Computed values

abstraction reaction Zn(C2H5)2 + NH2 → Zn(C2H4)(C2H5) + NH3 in the gas phase / ωB97X-D3(BJ) / partial atomic charge (Hirshfeld) on Zn in product 1: 0.46 e / N-H bond length in the second product (bond formed by the reaction): 1.01 angstrom / N–H Mayer bond order in the second product (new bond): 1.00 / Hirshfeld charge on N in the second product: -0.33 e